Simulation summary

When a zinc-for-aluminum substitution next to a zirconium-for-aluminum substitution in corundum (Al2O3) (charge -1, spin 1/2, about C1 symmetry, nucleus: Al with 6 O at 1.85 to 2.01 Å, 3.52 Å from the atom with the most spin) is calculated with r²SCAN on HSE06 geometries (remark: the isotropic part lacks core polarization), the a_iso(²⁷Al) is 24.0 MHz and the ²⁷Al dipolar hyperfine coupling b (A_∥ = a_iso + 2b) is 1.35 MHz.